compound; system; method; remark; result
ferroelectric orthorhombic HfO2; V_O-Si_Hf associate, charge -3, spin 1/2, on the O site with 3 Hf at a mean 2.10 Å, about C1 symmetry, nucleus: Hf with 7 O at 2.06 to 2.26 Å, 5.48 Å from the atom with the most spin; PBEsol on HSE06 geometries; "hardly checked against measurements for such a metal; the electron may be partly the host's own; the orbital term is left out, and may be large; the isotropic part lacks core polarization"; "A_iso(¹⁷⁷Hf) 24.0 MHz; ¹⁷⁷Hf anisotropic hyperfine parameter b (A∥ = a + 2b) 0.72 MHz"
α-cristobalite SiO2(101) slab with 4.9 single Si–OH groups per square nanometer of surface; "reaction O-Si(NMe2)3* + NH3 → O-Si(NH2)(NMe2)2* + HNMe2 (co-reactant's ligand exchange; following O-H* + Si(NMe2)4 → O-Si(NMe2)3* + HNMe2; the grafted Si is bonded to one O of the surface), A_cell = 1.63 nm²"; rev-vdW-DF2//r2SCAN+rVV10; "r2SCAN+rVV10 missed its lab check on barriers; a higher saddle may lie on the way"; "barrier height ΔE‡ referenced to the adsorbed reactant state 1.39 eV; ΔE‡ relative to separated reactants 0.73 eV; back-reaction barrier from the surface-bound products 1.31 eV"